Computed values

Task: estimate the scalar-relativistic MP2 result for the Ag + Hg system (two neutral atoms in free space) (state: lowest found, energy reference: free atoms) (remark: not checked against measurements).
Answer: E_int at R = 0.9 Å 488.8 eV, E_int at R = 1.1 Å 203.2 eV, E_int at R = 1.2 Å 133.5 eV, E_int at R = 1.3 Å 88.36 eV, E_int at R = 1.4 Å 58.31 eV and E_int at R = 1.5 Å 37.85 eV

Task: estimate the scalar-relativistic Hartree-Fock result for an isolated pair of neutral Na and Mo atoms (lowest electronic state found, relative to the separate atoms) (remark: not checked against measurements).
Answer: E_int at R = 0.2 Å 8714.2 eV, E_int at R = 0.25 Å 5396.1 eV, E_int at R = 0.3 Å 3514.7 eV, E_int at R = 0.35 Å 2406.7 eV, E_int at R = 0.4 Å 1721.9 eV and E_int at R = 0.45 Å 1268.9 eV

Q: What does scalar-relativistic CCSD(T) give for the Li + Ne system (two neutral atoms in free space) (state: lowest found, energy reference: free atoms) (remark: not checked against measurements)?
A: The E_int at R = 0.6 Å is 72.38 eV, the E_int at R = 0.7 Å is 44.34 eV, the E_int at R = 0.8 Å is 26.62 eV, the E_int at R = 0.9 Å is 15.91 eV, the E_int at R = 1 Å is 9.512 eV and the E_int at R = 1.1 Å is 5.707 eV.

Q: What does scalar-relativistic LDA give for the Ne + Pt system (two neutral atoms in free space) (state: lowest found, energy reference: free atoms) (remark: not checked against measurements; lacks spin-orbit coupling, which matters here)?
A: The E_int at R = 1.5 Å is 6.227 eV, the E_int at R = 1.6 Å is 3.587 eV, the E_int at R = 1.8 Å is 1.216 eV, the E_int at R = 2 Å is 0.499 eV, the E_int at R = 2.2 Å is 0.190 eV and the E_int at R = 2.4 Å is 0.014 eV.

Q: What does scalar-relativistic r²SCAN give for an isolated pair of neutral Mg and Cs atoms (lowest electronic state found, relative to the separate atoms) (remark: not checked against measurements)?
A: The E_int at R = 0.5 Å is 1241.4 eV, the E_int at R = 0.6 Å is 741.2 eV, the E_int at R = 0.7 Å is 457.7 eV, the E_int at R = 0.8 Å is 285.6 eV, the E_int at R = 0.9 Å is 184.7 eV and the E_int at R = 1 Å is 125.1 eV.

Q: What does scalar-relativistic ωB97M-V give for an isolated pair of neutral Mg and Au atoms (lowest electronic state found, relative to the separate atoms) (remark: not checked against measurements)?
A: The E_int at R = 1.2 Å is 48.98 eV, the E_int at R = 1.3 Å is 31.56 eV, the E_int at R = 1.4 Å is 20.30 eV, the E_int at R = 1.5 Å is 12.92 eV, the E_int at R = 1.6 Å is 8.019 eV and the E_int at R = 1.8 Å is 2.511 eV.

Q: What does scalar-relativistic ωB97M-V give for the H + La system (two neutral atoms in free space) (state: lowest found, energy reference: free atoms) (remark: not checked against measurements)?
A: The E_int at R = 0.05 Å is 10547.0 eV, the E_int at R = 0.07 Å is 6577.7 eV, the E_int at R = 0.1 Å is 3815.1 eV, the E_int at R = 0.125 Å is 2649.5 eV, the E_int at R = 0.15 Å is 1946.0 eV and the E_int at R = 0.2 Å is 1163.8 eV.

Task: estimate the scalar-relativistic Hartree-Fock result for the Kr + Re system (two neutral atoms in free space) (state: lowest found, energy reference: free atoms) (remark: not checked against measurements).
Answer: E_int at R = 0.8 Å 572.4 eV, E_int at R = 0.9 Å 359.3 eV and E_int at R = 1 Å 230.7 eV